Simulation summary

Calculations on HNEt2 adsorbed on bare Ge(100), with buckled dimers (p(2×2)) (coverage 0.78 per nm², intact) with r²SCAN+rVV10 (remark: this method missed its lab check) yield an adsorption energy (negative if bound) of -1.63 eV.
Calculations on an O atom (neighbours Ga at 1.90 Å (which has 4 O), Zn at 1.95 Å (5 O), In at 2.07 Å (4 O); 2.65 Å from the defect) at an O vacancy holding one H (charge +1; as H on metal; the missing O was bonded to 4 In; nearest metals In at 2.2 Å, In at 2.3 Å, In at 2.5 Å, In at 2.5 Å and Ga at 3.5 Å) in low-density a-InGaZnO4 (ρ = 5.53 g/cm³) with HSE06 on r²SCAN geometries (remark: such values missed their lab check; a learned potential made the glass) yield a NQCC C_Q for ¹⁷O of 4.57 MHz and an EFG asymmetry parameter η of 0.47.
Calculations on fcc Ir (Fm-3m) (r2SCAN structure) with PBEsol + Boltzmann transport with a constant relaxation time (remark: the same calculation in r2SCAN missed its lab check on Hall coefficients for a constant mean free path; the mean Hall coefficient's sign depends on the scattering that is assumed) yield an ordinary RH (295 K, B → 0) of 0.382 ×10⁻¹⁰ m³/C.
With r²SCAN+rVV10, we obtain for the band of the antisymmetric Si-O stretch of O bonded to two Si (one mode per cell) at the reacting site after the step O-SiH2I* + H2O → O-SiH2(OH)* + HI (earlier: SiH2I2 binds at O-H and loses I as HI) on alpha-cristobalite SiO2 (101) surface carrying 4.9 × 10¹⁴ single silanols/cm² (in-plane cell area of 1.6 nm²) (remark: not checked against measurements; the product may have lower forms) an IR intensity per cell with the field normal to the surface of 270 km/mol.
Calculations on gaseous BeBr2 (name: beryllium dibromide) with ωB97M-V without VV10//ωB97X-D3(BJ) (remark: not checked against measurements) yield an isotropic static electronic polarizability of 8.49 Å3.
Calculations on an isolated pair of neutral Cl and Pb atoms (lowest electronic state found, relative to the separate atoms) with scalar-relativistic r²SCAN (remark: not checked against measurements) yield an interatomic potential energy U(r) at r = 0.7 Å of 677.9 eV, an interatomic potential energy U(r) at r = 0.8 Å of 411.7 eV and an interatomic potential energy U(r) at r = 0.9 Å of 257.9 eV.
Calculations on the reaction CH3CO* → CH3C* + O* on Ru(10-15) with r²SCAN+rVV10//rev-vdW-DF2 (remark: the same calculation in rev-vdW-DF2 missed its lab check) yield an intrinsic activation energy of the surface step, from the adsorbed reactant of 0.55 eV.
Calculations on a neutral Sn atom on Si's site in 2×1-reconstructed clean Si(001) surface at −3.0% biaxial in-plane strain (A = 2.22 nm² per surface cell) with rev-vdW-DF2//r²SCAN+rVV10 (remark: r2SCAN+rVV10 missed its lab check) yield a segregation energy from the ninth to the top atomic layer, negative if favourable of -1.25 eV, an energy change on moving the atom from the ninth to the second layer of -0.40 eV, a segregation energy from layer 9 to layer 3 (between dimer rows), negative if favorable of -0.32 eV, a segregation energy from layer 9 to layer 3 (beneath a dimer row), negative if favorable of -0.26 eV, a ΔE(9→4) between dimer rows, negative when favorable of -0.24 eV and a segregation energy to the 4th atomic layer from the 9th, under a dimer row (negative = energetically favored) of 0.06 eV.
Calculations on wurtzite Al0.75Sc0.25N alloyed with Mg and Zr at 2.08% and 2.08% of the cation sites, respectively (zero pressure, one Al34Sc12ZrMgN48 SQS, single-domain state) with r²SCAN+rVV10 yield a piezoelectric tensor component e33 at fixed internal coordinates of -0.50 C/m², an internal-strain contribution to the piezoelectric constant e33 of 2.77 C/m² and a C33 at fixed internal atomic coordinates of 381 GPa.
Calculations on an As dangling bond (backed by one As, one Ga and one In) with added H near the interface of Al2O3 on As-terminated In0.5Ga0.5As(001) (interface 1 (Al2O3 on the upper As-terminated In0.5Ga0.5As(001) face), 0.9 Å into the In0.5Ga0.5As) with HISS (remark: one site in one model; a lower structure may be missing; includes a wider rearrangement of the stack; the defect moves or rebonds away from this site; not checked against measurements) yield a binding energy with respect to free atomic hydrogen for a Fermi level at the In0.5Ga0.5As conduction-band edge (positive means favourable) of 2.54 eV.
Calculations on the reaction Si-Si + NH3 → Si-NH2 + H-Si of one molecule with one Si-Si bond in hydrogenated amorphous silicon, with 10% H (modelled as H12Si108) (at one 2.49 Å bond picked for a low transition state, with the attacked Si bonded to 4 Si, and the leaving Si to 4 Si at angles of 82°, 111° and 132° to the bond) with transition-state theory on r²SCAN+rVV10 (remark: not checked against measurements; a learned potential made the glass; may be several orders of magnitude too high; the highest of 2 saddles; no tunnelling or back reaction) yield a decadic logarithm of the rate coefficient in s⁻¹ for a molecule in the site neighbouring the bond at 25 °C of 6.1.
Calculations on an In atom (with a share of the trapped electrons; neighbours O at 2.13, 2.23 and 2.39 Å; nearest metal In at 2.99 Å; 3.69 Å from the defect) at interstitial H (charge -1; as a hydroxyl; nearest metals Zn at 2.1 Å, In at 2.5 Å, In at 2.5 Å, In at 2.6 Å and In at 3.2 Å) in a-InZnO (In:Zn = 5:1) with r²SCAN ΔSCF (remark: not checked against measurements; a learned potential made the glass; it may ionize in a larger cell; metals trap two of the electrons, and in HSE06 such forms are almost never as stable as charge +1; without the cell's charged background, about 0.2 eV higher per unit of positive charge) yield a core-electron binding energy shift ΔCEBE of In 3d from the In mean in the defect-free film of -0.12 eV.
Calculations on the Vac_Si defect in zircon-type HfSiO4 (charge +1, spin 3/2, about Cs symmetry, nucleus: O with 1 Si at 1.63 Å and 2 Hf at 2.15 to 2.31 Å, 2.19 Å from the atom with the most spin) with PBEsol on HSE06 geometries (remark: this charge is never the stable one; a lower, rearranged state exists; the state is in doubt; the ground state is unsure) yield a ¹⁷O A_iso of -25.6 MHz, a ¹⁷O anisotropic HFCC A_aniso (A∥ = A_iso + 2A_aniso) of -7.19 MHz and a Voronoi spin population of the atom of 0.136 electrons.
Calculations on the Co_i defect in ordered Sc0.125Al0.875N (Cm) (alloy with ordered site occupancies, growth conditions best suited to forming the defect, μ_Co − μ_Co(elemental) = 0 eV) with r²SCAN with HSE06 band edges (remark: a lower state may be missing; an unsure finite-size correction; not checked against measurements) yield a ΔEf(q = +3) with the Fermi energy at the VBM of -1.97 eV.
With scalar-relativistic r²SCAN, we obtain for an isolated pair of neutral Pd and Cs atoms (lowest electronic state found, spin-unrestricted) a N↑ − N↓ at 0.35 Å separation of 1, a N↑ − N↓ at 0.4 Å separation of 1, a N↑ − N↓ at 0.45 Å separation of 1, a N↑ − N↓ at 0.5 Å separation of 1, a N↑ − N↓ at 0.6 Å separation of 3 and a N↑ − N↓ at 0.7 Å separation of 3.
With scalar-relativistic PBE0, we obtain for the nitrogen–gallium neutral-atom pair in isolation (collision treated classically, repulsive wall only, lowest state found, as a function of relative translational energy) (remark: not checked against measurements) a momentum transfer cross-section σmt at a collision energy of 100 eV of 2.19 Å², a momentum transfer cross-section σmt at a collision energy of 300 eV of 1.23 Å², a momentum transfer cross-section σmt at a collision energy of 1000 eV of 0.590 Å² and a momentum transfer cross-section σmt at a collision energy of 3000 eV of 0.258 Å².
Calculations on one Ne atom on free-standing graphene with a ten-atom hole (two fused rings) whose 8 rim atoms each carry one H with rev-vdW-DF2 on r²SCAN+rVV10 geometries (remark: r2SCAN+rVV10 missed its lab check on the few such cases measured) yield an E(physisorbed system) − E(clean surface) − E(free adsorbate) of -0.043 eV.
Calculations on a freestanding (100)-oriented antipolar Pbca HfO2 thin film with a thickness of 6 cation layers (indexed with a = 10.0 Å, b = 5.2 Å, c = 5.0 Å, coverage of 4 H2O per 26 Å² on each surface) with HSE06 on r²SCAN+rVV10 geometries (remark: this method missed its lab check; some molecules are loosely bound and turn easily; sensitive to the arrangement of H; the k-mesh can miss a band edge) yield an average bulk-referenced IP of the two surfaces of 8.79 eV.
With RPBE on r²SCAN geometries, we obtain for Mo substituting for Hf in amorphous Hf41Si11N48 (arithmetic mean over sites) (remark: not checked against measurements; a learned potential made the glass; some hops differ from the host atom's; sites were chosen for an easy hop of the host's atom) a solute–vacancy binding energy for an adjacent Hf vacancy (positive = attraction) of -0.42 eV.
Calculations on CO(ads) on CoSi2(111) with Si termination and a precoverage of 16.1 Si/nm² (in-plane cell area 1.12 nm²) with RPBE//rev-vdW-DF2 (remark: the same calculation in rev-vdW-DF2 missed its lab check on clean surfaces) yield an adsorption energy E_ads (negative = bound) of 0.13 eV and a coverage-induced change in adsorption energy from the clean surface (positive if weaker) of 1.29 eV.
With harmonic transition-state theory on RPBE//rev-vdW-DF2, we obtain for the elementary step NBN* + * → BN* + N* on Mo(110) a log10 k_fwd (s⁻¹) at 200 °C of 3.4, a log10 k_fwd (s⁻¹) at 300 °C of 5.1, a log10 k_fwd (s⁻¹) at 400 °C of 6.4 and a common logarithm of the rate constant of the back reaction in s⁻¹ per site, at 300 °C and unit coverages of 2.3.
Calculations on Ag on Zn's site in wurtzite ZnO (P63mc) (charge 0, spin 1/2, about C3v symmetry, nucleus: Zn with 4 O at 1.96 to 2.00 Å, 3.26 Å from the atom with the most spin, mean of 3 alike) with r²SCAN on HSE06 geometries yield a zinc-67 nuclear quadrupole coupling constant (NQCC) of 8.04 MHz and a Voronoi spin population of the atom of 0.004 electrons.
With transition-state theory on optB88-vdW//r²SCAN+rVV10, we obtain for MoCl5 adsorbed on a full inhibitor layer of butylphosphonic acid (bound by BuPO3H2 + OH* → PC4H10O3* + H2O; 4.7 per nm²) on amorphous Ta2O5 with 4.7×10¹⁴ OH/cm² (1.27 nm² supercell, gas pressure 10 Pa) (remark: not checked against measurements; one patch of a glass that a learned potential made; the slab has a lower form; with estimated vibrations) a log10 θ_mol,eq (fractional, non-reactive) at 400 °C of -7.5.
With r²SCAN-D4//PBE0-D3(BJ), we obtain for the gas-phase reaction Se(SiMe3)2 + NH3 → Se(SiMe3)(NH2) + SiHMe3 (remark: not checked against measurements; a lower saddle may have been missed; the barrier from the reactants' complex may be much higher) an enthalpy of activation, ΔH‡, at T = 298 K for a single step, with separated reactants as the zero of enthalpy of 367.5 kJ mol⁻¹.